Computed values

When the (110) cubic CoPtZn2 surface (Fm-3m) (10.4 Å film) is calculated with mBEEF, the electron work function is 4.89 eV.
We ran optB88-vdW on the point defect Zn_Pt in tetragonal La4Pt (I4/m) (1 in 5) and found that its electronic DOS in a window of about ±0.4 eV centered on the Fermi energy is 1.396 states/eV per atom.
When the point defect Hf_Ti (site 2 of 2) in rhombohedral TiSiC2 (R3m) (1 in 8) is calculated with DD-RSH-CAM, the calculated maximum gap around the Fermi energy is 1.550 eV and the calculated HOMO-LUMO energy gap ΔEHL is 1.550 eV.
When a (110) film of Mg4AgIn5 (about 9 Å thick, with Cd for the outermost In) is calculated with HISS, the electron work function is 3.96 eV.
We ran rSCAN on the (010) monoclinic Si3Ge2Sn surface (Cm) (8.0 Å film, hydrogen-capped) and found that its ionization energy is 4.74 eV.
When the point defect Ge_Al in monoclinic InGa4AlSb6 (Pm) (1 in 4) is calculated with PET-OMat-S (machine-learned potential), the substitution energy is 0.75 eV.
When orthorhombic Ta3Mo (Pmma) is calculated with r²SCAN+SOC, the electronic DOS in a window of about ±0.2 eV centered on the Fermi energy is 0.883 states/eV per atom.
When the (11-20) rhombohedral V2RhC surface (R3m) (8.5 Å film) is calculated with BEEF-vdW, the electron work function is 4.32 eV.
We ran DFT-PBEsol on the (100) orthorhombic NbRu5 surface (Cmmm) (3.8 Å film) and found that its electronic DOS in a window of about ±0.2 eV centered on the Fermi energy is 1.612 states/eV per atom.
When the (110) surface of cubic tantalum monoxide (TaO) (Pm-3m) (6.9 Å film) is calculated with DFT-r2SCAN, the average nearest-neighbor distance is 1.989 Å, the extent of the slab's atomic coordinates along the surface normal is 5.598 Å and the minimum nearest-neighbour distance is 1.943 Å.
We ran DFT-r2SCAN on orthorhombic Ca2GeTe3 (Immm) and found that its Voigt–Reuss–Hill shear modulus is 27.96 GPa, its E_VRH is 68.93 GPa, its isotropic Poisson ratio (VRH) is 0.233, its longitudinal wave velocity of the polycrystalline aggregate is 4.085 km/s, its transverse sound velocity vt of the polycrystalline aggregate is 2.412 km/s and its elastic Debye temperature θD is 253.7 K.
When monoclinic Ca2ScBiO6 (P2_1/c) is calculated with DFT-PBEsol, the lowest ω_opt(Γ) (< 0 if imaginary) is 81.00 cm-1.
We ran DFT-HSE06 on a (111) film of MoO2 (about 8 Å thick, with S for the outermost O) (remark: doubtful: the run may have ended in a false, metastable or unconverged electronic or spin state) and found that its magnetization M is 0.22 μB per atom.
We ran DFT-r2SCAN on the (010) surface of roterbärite (CuPdBiSe3) (7.9 Å film) and found that its ionization energy is 5.30 eV.
When the neutral point defect Va_Cu in monoclinic CuFeI4 (C2) (36-atom cell) is calculated with HISS, the calculated maximum gap around the Fermi energy is 1.938 eV, the net spin magnetization integrated over the cell is 1 μ_B and the largest local spin magnetic moment μ_spin is 3.933 μ_B.
We ran v2-sregTM on the (010) monoclinic V2Se3 surface (P2_1/m) (11.4 Å film) and found that its electronic DOS in a window of about ±0.2 eV centered on the Fermi energy is 0.654 states/eV per atom.
When Cl substituting for F (site 2 of 3) in Ba2F5 (Ibam) (10% Cl) is calculated with DFT-PBEsol, the electronic DOS in a window of about ±0.4 eV centered on the Fermi energy is 0.324 states/eV per atom.
When the point defect N_O (site 2 of 7) in triclinic BaCoP2O7 (P-1) (7.14% N) is calculated with N12 (remark: doubtful: the moment doesn't fit the electron count, so bands are partly filled on this k-mesh), the net spin magnetization integrated over the cell is 5.5 μ_B and the largest local spin magnetic moment μ_spin is 2.588 μ_B.
We ran DFT-HSE06 on the neutral point defect Zn_Cr in rhombohedral ZnB2CrO6 (R-3) (40-atom cell) and found that its electronic DOS in a window of about ±0.4 eV centered on the Fermi energy is 0.107 states/eV per atom, its spin polarisation near the Fermi level is 98.31 %, its net spin magnetization integrated over the cell is 4 μ_B and its largest local spin magnetic moment μ_spin is 1.803 μ_B.
We ran vdW-DF3-opt2 on the point defect Ga_Au in orthorhombic Ba5Rh2Au (Fmmm) (1 in 4) and found that its electronic DOS in a window of about ±0.4 eV centered on the Fermi energy is 0.679 states/eV per atom.
We ran rev-vdW-DF2 on the neutral point defect Va_Pd in rhombohedral Pd2AuBi4 (R-3m) (28-atom cell) and found that its electronic DOS in a window of about ±0.4 eV centered on the Fermi energy is 0.444 states/eV per atom.
When the neutral point defect Pd_i in monoclinic YPd8Ga4 (C2/m) (26-atom cell) is calculated with DFT-HSE06, the electronic DOS in a window of about ±0.4 eV centered on the Fermi energy is 0.294 states/eV per atom.
We ran DFT (LDA) on La6CuAuAl6Si4 (P-62m) and found that its electronic DOS in a window of about ±0.4 eV centered on the Fermi energy is 0.456 states/eV per atom.
When the point defect Ta_Zr (7-fold site) in monoclinic Zr3CoSi3 (C2/m) (1 in 18) is calculated with BLYP (remark: doubtful: it includes the strain energy of another functional's geometry), the substitution energy is 1.16 eV.